Calculated properties

1. polar orthorhombic (Pca21) HfO2 with Mg on 3.12% of the cation sites and Nb on 6.25% of the cation sites, stress-free, one quasi-random Hf29Nb2MgO64 cell: HSE06 on r2SCAN+rVV10 geometries (remark: not checked against measurements) computed bandgap (counting any defect levels) 4.6 eV
2. Ta(110) with 7.3 F per nm² on its terrace, etch step *TaF2 + *F → TaF3(g) (the Ta is an adatom, and takes F from the terrace), 1.23 nm² cell: RPBE//r2SCAN+rVV10 (remark: not checked against measurements) E_a 0.87 eV, reverse barrier height referenced to an intermediate 0.51 eV
3. the aqueous conversion of [Te(C3H3O4)(OH)3] (seesaw, singlet, ligand bound by 1 carboxyl O, protonated at carboxyl O) to [Te(C3H3O4)(OH)3(H2O)] (square pyramidal, singlet, ligand bound by 1 carboxyl O, protonated at carboxyl O), balanced by liquid water; ligand, in any protonation state: malonate: LC-ωPBE-D3(BJ)/SMD//B3LYP-D4 with no outer waters (remark: not checked against measurements) standard Gibbs energy change at 25 °C 20.8 kJ/mol
4. amorphous In2O3, 72 In atoms, defect-free, quenched sample 5: r2SCAN (remark: not checked against measurements; a learned potential made the glass) initial-state ΔBE(In 1s), avg. of the 24 atoms bonded to 5 O vs. avg. of all In 0.02 eV, initial-state ΔBE(In 1s), avg. of the 46 atoms bonded to 6 O vs. avg. of all In -0.03 eV
5. Co (space group P6₃/mmc, hexagonal), (101̄1) surface plane, Co atom 1.83 Å beneath the top atom of a relaxed 1×1 slab, 16.9 Å thick, cleaved across a 1.56 Å interlayer gap: PBEsol z − z_bulk (z along the outward surface normal) 0.00 Å, displacement parallel to the surface from the ideal bulk site 0.00 Å, q_Bader 0.00 e, closest Co–Co separation 2.42 Å, on-site magnetic moment m 1.64 μ_B
6. the reaction HBr* → Br* + H* on Al/Sc-terminated Al3Sc(111) precovered with 8.6 Br per nm², 1.16 nm² cell: harmonic transition-state theory on RPBE//rev-vdW-DF2 (remark: the barrier may be too low, as DFT didn't follow the whole path) 200 °C forward rate constant, log10(k/s⁻¹) -0.2, 300 °C forward rate constant, log10(k/s⁻¹) 1.9, 400 °C forward rate constant, log10(k/s⁻¹) 3.4, log10 of the reverse rate constant in s⁻¹ at 300 °C, per site at unit coverages 6.1, log₁₀ of the reaction probability per gas-surface collision at 300 °C, without blocking by the layer -13.2
7. N diffusion along the Σ11 (113)[1-10] symmetric tilt grain boundary in bcc Mo: RPBE (remark: the same calculation in r2SCAN missed its lab check) interstitial N migration energy along [11̄0] 1.16 eV, interstitial N migration energy along [332̄] 2.98 eV
8. fluorinated monoclinic HfO2(001), with 7.6 bridging F per nm², B atom (bonded to 3 Cl, and to O of the surface) of intact adsorbed BCl3, coverage 0.95 per nm²: r2SCAN ΔSCF on r2SCAN+rVV10 geometries (remark: its lab check passed, but had no case like this; one of several forms of this termination; the surface is metastable, as it has a lower form; partly dissociated, with a bond stretched by over 18%) B 1s binding energy (referenced to the vacuum level of the adsorbate-free surface, calibrated to one measured line) 198.20 eV